Cd2PtBr8 in C2/m
functional: r2SCAN+rVV10 shifted to the HSE06 gap
refractive index at 589 nm (at 26° from a): 2.39
refractive index at 589 nm (along b): 2.70
refractive index at 589 nm (at 29° from c): 3.07

Cs3SrV2F9 in P-3m1
functional: r2SCAN+U
field gradient Vzz (Sr): -1.49 ×10²¹ V/m²
field gradient's asymmetry (Sr): 0.00
quadrupole coupling size (Sr): 11.0 MHz
highest NQR line (Sr): 1.83 MHz
field gradient Vzz (V): 0.032 ×10²¹ V/m²
field gradient's asymmetry (V): 0.00